DFT results

Formula & Space group & System & Method & Remark & Result \\
\hline
As substituting for Si at the tetragonal MoSi$_2$(110)/Ta-terminated WC-type TaN(0001) coincidence interface & - & areal solute density 1/0.71 nm⁻², commensurate 4:9 surface cells, θ = 0.1°, ε(TaN) = 2.8%, 2.5% & PBEsol & the same calculation in r2SCAN missed its lab check; an idealized interface, with no sites tried inside the TaN; the conductor would break within itself first & Rice-Wang change in the work of separation per solute atom (negative if embrittling) (solute on the MoSi2 fracture surface) -0.43 eV \\
amorphous indium gallium oxide with an atomic In:Ga ratio of 2:1 & - & In atom (bonded to 6 O at 2.10 to 2.39 Å), quenched structure 2, no defects & LAK on r2SCAN geometries & such values missed their lab check, which had only other elements; a learned potential made the glass & quadrupole coupling C_Q of ¹¹⁵In 212 MHz \\
an isolated pair of neutral Si and Kr atoms & - & lowest electronic state found, head-on collision, by centre-of-mass energy & scalar-relativistic CCSD(T) & not checked against measurements & distance of closest approach (at 1000 eV) 0.509 Å; distance of closest approach (at 3000 eV) 0.3319 Å \\
gaseous c-C4H3F5 & - & name: 1,1,2,2,3-pentafluorocyclobutane & binary-encounter-Bethe (BEB) theory on Hartree-Fock orbitals with an ωB97M-V threshold & not checked against measurements & total electron-impact ionization cross section at 12 eV 0.0117 Å²; total electron-impact ionization cross section at 15 eV 0.222 Å²; total electron-impact ionization cross section at 20 eV 1.19 Å²; total electron-impact ionization cross section at 30 eV 4.48 Å²; total electron-impact ionization cross section at 50 eV 8.53 Å²; total electron-impact ionization cross section at 70 eV 10.3 Å² \\
gaseous SnO(OH) & - & name: hydroxooxotin & binary-encounter-Bethe (BEB) theory on Hartree-Fock orbitals with an ωB97M-V threshold & not checked against measurements & peak total electron-impact ionization cross section 6.53 Å²; electron energy at the peak of the ionization cross section 80 eV \\
amorphous InGaZnO$_4$ (a-InGaZnO$_4$) & - & O atom (bonded to 2 In and 1 Ga; 3.44 Å from the defect) at interstitial H (charge -1; as H on metal; nearest metals Zn at 1.7 Å, Ga at 1.7 Å, Ga at 3.1 Å, In at 3.4 Å and In at 3.4 Å) & r²SCAN & not checked against measurements; a learned potential made the glass; usually not the lowest form at this charge; includes a lasting rearrangement of the glass; without the cell's charged background, about 0.2 eV higher per unit of positive charge; with the core hole its sign may differ & initial-state O 1s binding-energy shift (relative to its element's mean in the defect-free film) -0.03 eV; initial-state O 1s binding-energy shift (relative to the same atom without the defect) -0.07 eV \\
gaseous RhHCl2 & - & name: dichlorohydridorhodium & ωB97M-V//ωB97X-D3(BJ) & a ground state's spin is unsure & Rh 4d share of the orbital emptied by vertical ionization 65 %; Cl 3p share of the orbital emptied by vertical ionization 26 %; Rh 5s share of the orbital emptied by vertical ionization 6 %; root-mean-square radius of the orbital emptied by vertical ionization 1.5 Å \\
Rh(CH2CHCHCH2)Cp adsorbed on Rh(211) & - & - & r2SCAN+rVV10//rev-vdW-DF2 & the same calculation in rev-vdW-DF2 missed its lab check; the slab's lower magnetic state isn't used & formation energy (against Rh(CH2CHCHCH2)Cp(g)) -4.38 eV; formation energy (against Rh(s), CH4(g) and H2(g)) 7.74 eV \\
amorphous Si3N4 with 4.3 NH2 and 4.3 NH per nm² & - & reaction N-H* + HfCl4 → N-HfCl3* + HCl at a full inhibitor layer of dichlorodimethylsilane (bound by SiMe2Cl2 + H* → SiC2H6Cl* + HCl; 2.6 per nm²), less one molecule per cell,, 1.16 nm² cell, gas at 10 Pa & transition-state theory on r2SCAN+rVV10 & not checked against measurements; from a constrained structure, not a true saddle; its edge-sharing tetrahedra may be unusually reactive; one patch of a glass that a learned potential made; the products lie above the transition state; the slab has a lower form; with estimated vibrations & log10 of the net rate per site in s⁻¹, ignoring competing reactions (150 °C) -2.0; log10 of the net rate per site in s⁻¹, ignoring competing reactions (250 °C) 1.4; log10 of the net rate per site in s⁻¹, ignoring competing reactions (350 °C) 2.4 \\
4H-SiC & - & point defect H$_{i}$, 4H polytype, charge 0, spin 1/2, about C3v symmetry, nucleus: Si with 4 C at 1.88 to 1.90 Å, 3.65 Å from the atom with the most spin, mean of 3 alike & PBEsol on HSE06 geometries & this charge is never the stable one & net spin on the atom (in its Voronoi cell) 0.007 electrons \\
methylated amorphous SiO2 (a model of SiOCH), with 2.8 Si-CH3 and 1.4 OH per nm² & - & reaction RuCpEt(CO)2 → Ru(C5H5)Et(CO)* + CO (RuCpEt(CO)2 = dicarbonyl(cyclopentadienyl)(ethyl)ruthenium), 1.45 nm² cell & optB88-vdW//r2SCAN+rVV10 & not checked against measurements; one patch of a glass that a learned potential made; the slab may have a lower form & reaction energy (from the separated reactants to the adsorbed products) 1.04 eV; reaction energy (from the separated reactants to the separated products) 1.35 eV; desorption energy of the gaseous product 0.31 eV \\
gaseous SbOF2⁻ & - & singlet, anion of: difluorooxoantimony & ωB97X-D3(BJ) & - & harmonic wavenumber (mode 1 of 6 in ascending order) 185 cm-1; harmonic wavenumber (mode 2 of 6 in ascending order) 215 cm-1; harmonic wavenumber (mode 3 of 6 in ascending order) 260 cm-1; harmonic wavenumber (mode 4 of 6 in ascending order) 503 cm-1; harmonic wavenumber (mode 5 of 6 in ascending order) 526 cm-1; harmonic wavenumber (mode 6 of 6 in ascending order) 861 cm-1 \\
isolated Cl⁰–As⁰ atom pair & - & lowest-energy state found, μ > 0 for As(δ+) polarity & scalar-relativistic r2SCAN & - & dipole moment (1.8 Å apart) -0.55 D; dipole moment (2 Å apart) 0.44 D \\
reaction RuOF(g) + e⁻ → RuO⁺(g) + F⁻(g) + e⁻ & - & - & PBE0-D3(BJ)//ωB97X-D3(BJ) & not checked against measurements; a ground state's spin is unsure & thermochemical threshold energy at 0 K 10.00 eV \\
reaction RuO(dmbd)* → RuO* + dmbd* on Ru(10-11) & - & dmbd: 2,3-dimethylbutadiene & RPBE//rev-vdW-DF2 & the barrier may be far too high, as the path may not begin at the reactant's lowest pose; an earlier saddle may be higher; only an estimate, as no saddle converged & activation barrier from the adsorbed reactant 1.59 eV \\
hydroxylated bixbyite In$_2$O$_3$(111) surface with 3.4 bridging OH groups per nm² & - & N atom (in C9H24HfN3; bonded to 2 C and Hf) of the adsorbed product of the step O-H* + Hf(NEtMe)4 → O-Hf(NEtMe)3* + HNEtMe, adsorbed at a surface density of 0.56 × 10¹⁴ per cm² & r2SCAN on r2SCAN+rVV10 geometries & the product may have lower forms & Bader charge of N (ground state) -1.28 e; Bader charge of N (with the core hole, counting its charge) -1.20 e; adsorbate's gain of Bader electrons with the core hole (which overstates the charge transfer) 0.21 \\
isolated Cl⁰–Tc⁰ atom pair & - & lowest electronic state found, head-on collision, vs. center-of-mass energy & scalar-relativistic CCSD(T) & not checked against measurements & distance of closest approach (at 1 eV) 1.716 Å; distance of closest approach (at 3 eV) 1.648 Å; distance of closest approach (at 10 eV) 1.500 Å; distance of closest approach (at 30 eV) 1.282 Å; distance of closest approach (at 100 eV) 1.022 Å; distance of closest approach (at 300 eV) 0.795 Å \\
gaseous TaF3Cl2⁻ & - & doublet, anion of: dichlorotrifluorotantalum & ωB97X-D3(BJ) & - & Hirshfeld charge on the Ta atom 0.58 e; least positive Hirshfeld charge on one F atom -0.28 e; most positive Hirshfeld charge on one F atom -0.26 e; Hirshfeld charge on each Cl atom -0.38 e; Hirshfeld spin population on the Ta atom 0.80; lowest Hirshfeld spin population on one F atom 0.00 \\
Si-terminated TaSi$_2$(10-12) slab with W substituted at one Si site 4.2 Å below the surface & - & - & BEEF-vdW on rescaled rev-vdW-DF2 geometries & the same calculation in rev-vdW-DF2 missed its lab check on pure metals & substitution energy (W taken from solid W, Si returned to solid Si) 2.35 eV \\
polar orthorhombic HfO$_2$ whose cation sites are 6.25% Al and 6.25% Sc, with 3.12% of the O sites vacant to compensate & - & mechanically free, single Hf$_{28}$Al$_2$Sc$_2$O$_{62}$ SQS, monodomain, long axis as 1, polarization as 3, sign of P taken from the fluorite reference & r2SCAN+rVV10 & not checked against measurements; uncertain, as one strain is very soft; functionals disagree widely & piezoelectric constant d33 5.9 pm/V \\
gas-phase reaction Al(CH3)Cl2 → AlCl + CH3Cl & - & - & r2SCAN-D4//PBE0-D3(BJ) & not checked against measurements & reaction enthalpy at 298 K 315.1 kJ/mol \\
surface-fluorinated α-Al$_2$O$_3$(0001), 15.3 F nm⁻² & - & reaction Al(acac)2* + F* + Hacac(g) → Al(acac)3* + HF(g) at a top Al atom (originally bonded to 3 O and 3 F), 1.37 nm^2 surface supercell & ωB97M-V//r2SCAN+rVV10 & not checked against measurements; a state may be metastable & reaction energy of the ligand's uptake 0.61 eV \\
amorphous In-Ga-Zn oxide (In:Ga:Zn = 4:2:3) & - & O atom (bonded to 2 In and 2 Zn; 3.64 Å from the defect) at interstitial H (charge +1; as a hydroxyl; nearest metals Zn at 2.5 Å, In at 2.6 Å, Ga at 2.6 Å, In at 3.3 Å and Ga at 3.4 Å) & r²SCAN & not checked against measurements; a learned potential made the glass; includes a lasting rearrangement of the glass; without the cell's charged background, about 0.2 eV higher per unit of positive charge; with the core hole its sign may differ & initial-state O 1s binding-energy shift (relative to its element's mean in the defect-free film) 0.22 eV; initial-state O 1s binding-energy shift (relative to the same atom without the defect) -0.11 eV \\
ScCu$_2$ & I4/mmm & - & r²SCAN & - & lattice constant a 3.269 Å; lattice constant c 8.328 Å \\
α-AlF$_3$ & - & point defect Zn$_{Al}$ & DD-RSH-CAM & - & distance from the Zn atom to its nearest neighbour, F (charge +1) 1.78 Å; displacement of the Zn atom from the lattice site (charge +1) 0.20 Å; distance from the Zn atom to its nearest neighbour, F (charge 0) 1.79 Å; displacement of the Zn atom from the lattice site (charge 0) 0.00 Å; distance from the Zn atom to its nearest neighbour, F (charge -1) 1.95 Å; displacement of the Zn atom from the lattice site (charge -1) 0.00 Å \\
gaseous MoCl4(NEt2)⁻ & - & triplet, anion of: tetrachloro(diethylamido)molybdenum & ωB97X-D3(BJ) & - & highest Hirshfeld spin population on one Cl atom 0.10; Hirshfeld spin population on the diethylamido ligand 0.01 \\
NiSi & Pnma & Co migration by the vacancy mechanism, on Ni's site, paired with a vacancy of Ni, axes b < a < c & RPBE on r2SCAN geometries & not checked against measurements; activation energies built on it missed their lab check & migration barrier (along [010]) 2.46 eV; upper bound on the migration barrier (in all three dimensions) 2.74 eV; top of the highest hop in which the guest moves (above the lowest guest-vacancy pair) 2.46 eV \\
Pd2Al3 & P-3m1 & 0.2 at.% excess Al & PBEsol + transition-state theory with r2SCAN vibrations & the same calculation in r2SCAN missed its lab check on diffusion in compounds; a lower path may exist & Arrhenius activation energy at 300 °C of the net-transport (not tracer) diffusivity of Pd (in the basal plane) 2.91 eV; log10 of the net-transport (not tracer) diffusivity of Pd in cm²/s at 100 °C (in the basal plane) -35.4; log10 of the net-transport (not tracer) diffusivity of Pd in cm²/s at 300 °C (in the basal plane) -23.3; log10 of the net-transport (not tracer) diffusivity of Pd in cm²/s at 400 °C (in the basal plane) -19.5 \\
one Re atom on free-standing graphene with a trivacancy & - & where it lands, in a periodic sheet of 69 atoms & r2SCAN+rVV10 & - & work function (on the atom's side) 4.44 eV \\
the aqueous half-reaction [MnO4]⁻ + H⁺ + e⁻ ⇌ [MnO3(OH)]⁻ & - & - & PBE0-D3(BJ)/SMD//B3LYP-D4 with 12 explicit outer waters & the method's mean absolute error on like measurements is 0.19 V; a relaxation didn't converge & standard reduction potential vs SHE 1.54 V \\
gaseous IrMeCl2 & - & name: dichloro(methyl)iridium & PBE0-D3(BJ)//ωB97X-D3(BJ) & the singlet is spin-contaminated, so the true gap is probably about twice this & electronic energy of the singlet relative to the triplet 0.29 eV \\
aqueous [Cd(C3H3N2)(H2O)5]⁺ & - & octahedral, singlet, ligand bound by 1 ring N; ligand, in any protonation state: pyrazole & B3LYP-D4/C-PCM with no outer waters & - & highest harmonic wavenumber 3831 cm-1 \\